{"formula": "NiSb2O6", "sg": "P42/mnm", "case": "gap: own, wavelength: 273, period: 110, width: 33, height: 165", "xc": "r²SCAN+U, with independent particles", "Re(ñ) of the film at 273 nm": 2.28, "film extinction coefficient at 273 nm": 0.41}